DFT results

crystal	symmetry	system	method	remark	result
LaIrIn5	P4/mmm	r2SCAN structure	LAK + Boltzmann transport with a constant relaxation time	the same calculation in r2SCAN missed its lab check on Hall coefficients for a constant mean free path	ordinary R$_{H}$ (B ∥ a, B → 0, 295 K) 0.410 ×10⁻¹⁰ m³/C; initial slope dρ_H/dB of the ordinary Hall resistivity at 295 K for B ∥ c (negative if electron-like) -4.50 ×10⁻¹⁰ m³/C; orientation-averaged normal Hall coefficient at 295 K (low field, negative for n-type conduction) -1.23 ×10⁻¹⁰ m³/C
reaction ZrBr4* → ZrBr3* + Br* on Si-terminated ZrSi2(021) (axes c < a < b)	-	-	harmonic transition-state theory on optB88-vdW//rev-vdW-DF2	the same calculation in rev-vdW-DF2 missed its lab check on barriers	log10 of the forward rate constant in s⁻¹ at 200 °C 9.5; log10 of the forward rate constant in s⁻¹ at 300 °C 10.1; log10 of the forward rate constant in s⁻¹ at 400 °C 10.4; log10 of the reverse reaction rate per site in s⁻¹ at unit coverages and 300 °C 3.1; log10 of the reaction probability per incident gas molecule at 300 °C 0.0
bare TiN(100)	-	MoO2Cl2 adsorbed on a full inhibitor layer of aniline (bound by aniline → C6H6N* + ½ H2; 4.5 per nm²), less one molecule per cell,, 1.78 nm² cell	transition-state theory on r2SCAN+rVV10	not checked against measurements; with estimated vibrations	Arrhenius activation energy of molecular desorption at 400 °C 3.89 eV; log10 A (s⁻¹), molecular desorption, 400 °C 19.1; common logarithm of k$_{des}$ in s⁻¹ for the molecularly adsorbed species leaving intact at 250 °C -18.4; common logarithm of k$_{des}$ in s⁻¹ for the molecularly adsorbed species leaving intact at 400 °C -10.0; common logarithm of k$_{des}$ in s⁻¹ for the molecularly adsorbed species leaving intact at 550 °C -4.7
5-layer stack of BN in Ab Bc Ca Ab Ba stacking	-	stacking listed bottom to top, anions in uppercase	rev-vdW-DF2 with spin-orbit coupling	not checked against measurements	theoretical band gap 3.87 eV